First-principles data

According to r²SCAN with independent particles and G0W0's gap, where absorption reaches 1 per μm, orthorhombic Mg1 Nb2 O4 (Pnnm) (gap: G0W0, wavelength: 1550, thickness: 500) (remark: by direct transitions alone, 0.10 eV above the indirect gap) has an optical absorption edge taken at α = 1 μm⁻¹ of 2.33 eV.

According to r²SCAN with independent particles and G0W0's gap, where absorption reaches 1 per μm, rhombohedral Be1 Mg19 S1 Se19 (R3m) (gap: G0W0, wavelength: 589, thickness: 500) (remark: by direct transitions alone, 1.91 eV above the indirect gap) has an optical absorption edge taken at α = 1 μm⁻¹ of 3.62 eV.

At the r²SCAN+rVV10 with independent particles and HSE06's gap, where absorption reaches 1 per μm level, MgP4Te (Pc) (gap: HSE06, wavelength: 589, thickness: 500) shows an optical absorption edge taken at α = 1 μm⁻¹ of 0.78 eV.

At the r²SCAN+U with independent particles and r²SCAN+U's gap, where absorption reaches 1 per μm level, monoclinic La1 Nb1 O6 Sr1 V1 (Pc) (remark: by direct transitions alone, 0.33 eV above the indirect gap) shows an optical absorption edge taken at α = 1 μm⁻¹ of 1.30 eV.

According to r²SCAN+U with independent particles and r²SCAN+U's gap, where absorption reaches 1 per μm, monoclinic La1 Mo1 O4 (C2/c) (remark: 0.74 eV above the gap) has an optical absorption edge taken at α = 1 μm⁻¹ of 1.86 eV.

According to r²SCAN with independent particles and HSE06's gap, where absorption reaches 1 per μm, hexagonal Lu2 S4 Zn1 (P63mc) (gap: HSE06, wavelength: 400, thickness: 500) (remark: 1.20 eV above the gap) has an optical absorption edge taken at α = 1 μm⁻¹ of 3.32 eV.

According to r²SCAN with independent particles and HSE06's gap, where absorption reaches 1 per μm, tetragonal lanthanum(III) tungstate (P-421m) (gap: HSE06, wavelength: 589, thickness: 500) has an optical absorption edge taken at α = 1 μm⁻¹ of 6.22 eV.

At the r²SCAN+U with independent particles and r²SCAN+U's gap, where absorption reaches 1 per μm level, triclinic Fe5 O6 (P-1) (remark: by direct transitions alone, 0.15 eV above the indirect gap) shows an optical absorption edge taken at α = 1 μm⁻¹ of 1.51 eV.

At the r²SCAN+rVV10 with independent particles and HSE06's gap, where absorption reaches 1 per μm level, triclinic Br4 Cl2 H8 Mg2 O8 Zn3 (P-1) (remark: by direct transitions alone, 0.38 eV above the indirect gap) shows an optical absorption edge taken at α = 1 μm⁻¹ of 3.22 eV.

According to r²SCAN with independent particles and HSE06's gap, where absorption reaches 1 per μm, monoclinic aluminium orthoborate (P21/c) (gap: HSE06, wavelength: 455, thickness: 500) (remark: 0.62 eV above the gap) has an optical absorption edge taken at α = 1 μm⁻¹ of 8.94 eV.

According to r²SCAN with independent particles and G0W0's gap, where absorption reaches 1 per μm, trigonal Li1 Lu1 Mg12 S1 Se13 (P3m1) (gap: G0W0, wavelength: 589, thickness: 500) (remark: by direct transitions alone, 0.90 eV above the indirect gap) has an optical absorption edge taken at α = 1 μm⁻¹ of 2.49 eV.

At the r²SCAN+U with independent particles and r²SCAN+U's gap, where absorption reaches 1 per μm level, rhombohedral O3 Ti1 V1 (R-3) (remark: by direct transitions alone, 0.20 eV above the indirect gap) shows an optical absorption edge taken at α = 1 μm⁻¹ of 1.24 eV.

At the r²SCAN+U with independent particles and r²SCAN+U's gap, where absorption reaches 1 per μm level, trigonal O9 Ta2 V4 (P-3c1) (remark: by direct transitions alone, 0.10 eV above the indirect gap) shows an optical absorption edge taken at α = 1 μm⁻¹ of 1.50 eV.

According to r²SCAN+rVV10 with independent particles and HSE06's gap, where absorption reaches 1 per μm, NaSi2N3 (Cmc21) (gap: HSE06, wavelength: 589, thickness: 500) (remark: by direct transitions alone, 0.78 eV above the indirect gap) has an optical absorption edge taken at α = 1 μm⁻¹ of 6.59 eV.

At the r²SCAN with independent particles and G0W0's gap, where absorption reaches 1 per μm level, HgSO4 (Cmcm) (remark: by direct transitions alone, 1.39 eV above the indirect gap) shows an optical absorption edge taken at α = 1 μm⁻¹ of 5.36 eV.

At the r²SCAN with independent particles and HSE06's gap, where absorption reaches 1 per μm level, trigonal Ga1 In2 S3 Si1 (P-3m1) (remark: 0.43 eV above the gap) shows an optical absorption edge taken at α = 1 μm⁻¹ of 1.83 eV.